Calculated properties

Task: estimate the r2SCAN with half a core hole result for a random O atom in low-density non-crystalline InGaZnO<sub>4</sub> (mass density 5.24 g/cm³) (pristine structure) (remark: such values missed their lab check; a learned potential made the glass).
Answer: mean of 64 site-resolved O K-edge NEXAFS onsets (threshold of 0.25 Mb, spectra broadened by 1 eV and calibrated to the experimental peak of ZnO) 532.12 eV, minimum O K-edge absorption onset over 64 sites (cross-section threshold 0.25 Mb, 1 eV broadening, calibrated to the measured ZnO peak) 531.25 eV, onset energy E<sub>onset</sub> of the O K absorption edge at 0.25 Mb (largest of 64 site values, 1 eV broadening, calibrated against the measured ZnO peak) 533.30 eV, variability (1 SD) of the O K-edge absorption threshold across 64 sites 0.58 eV, onset energy of oxygen K-shell absorption (0.25 Mb crossing, 1 eV spectral broadening, calibrated with the measured ZnO peak, average of the 6 atoms with bonds to 2 Ga and 1 Zn) 532.95 eV and mean O K-edge NEXAFS onset of the 3 sites having 3 Ga as bonded neighbours (threshold of 0.25 Mb, spectra broadened by 1 eV and calibrated to the experimental peak of ZnO) 533.16 eV

Q: What does LAK with a full core hole on r2SCAN geometries give for an O atom (neighbours Ga at 1.89 Å (which has 4 O), Ga at 1.98 Å (4 O), Ga at 1.98 Å (4 O), In at 2.57 Å (5 O); 2.51 Å from the defect) at an O vacancy (charge +2; the missing O was bonded to 2 In and 1 Ga; nearest metals Ga at 2.2 Å, In at 2.5 Å, In at 2.6 Å, Ga at 3.1 Å and In at 3.4 Å) in amorphous phase of In-Ga-Zn-O with 1:4:1 cation stoichiometry (smeared by 1 eV, energy axis anchored to the peak position measured for ZnO) (remark: such values missed their lab check; a learned potential made the glass)?
A: The oxygen K-edge photoabsorption onset (defined by σ reaching 0.25 Mb) is 532.88 eV, the spectral centroid E<sub>c</sub> of the oxygen K-edge absorption in the range 528 to 548 eV is 538.28 eV, the O K-edge XAS peak position (1st of 2 peaks) is 535.2 eV and the energy of the 2nd of 2 maxima in the oxygen K-edge X-ray absorption spectrum is 538.1 eV.